HSE06 on r²SCAN geometries run on amorphous InGaZnO4 (cooled at 270 K/ps), O atom (bonded to 2 In, 1 Ga and 1 Zn at 1.98 to 2.34 Å), defect-free, quenched sample 6 (remark: such values missed their lab check; a learned potential made the glass) finished: NQCC C_Q for ¹⁷O = 1.47 MHz
scalar-relativistic r²SCAN run on isolated system of one neutral tellurium atom and one neutral osmium atom, lowest-energy state found, μ > 0 for Os(δ+) polarity finished: dipole moment at a separation of 0.4 Å = 1.58 D, dipole moment at a separation of 0.45 Å = 2.45 D, dipole moment at a separation of 0.5 Å = 3.47 D, dipole moment at a separation of 0.6 Å = -0.26 D, dipole moment at a separation of 0.7 Å = -4.18 D, dipole moment at a separation of 0.8 Å = -3.86 D